Calculated properties

r²SCAN ΔSCF on r²SCAN+rVV10 geometries run on hydroxylated α-Al₂O₃ (0001) facet with bridge-bonded OH at a surface concentration of 15.3/nm², surface Al atom (bonded to 5 O, and to F of the adsorbate; 0.9 Å below the adsorbate-free surface's top heavy atom) beside reacted PF5 (split into F4HOP (with OH from the slab, with no bond to the surface) and F (on Al)), coverage 0.73 per nm² (remark: its lab check passed, but had no case like this; other products may be lower) finished: Al 2p3/2 binding energy shift relative to the substrate peak = 0.15 eV, initial-state contribution to the substrate-referenced aluminum 2p3/2 binding-energy shift = -0.11 eV, final-state term of ΔEB(Al 2p3/2) relative to the substrate peak = 0.26 eV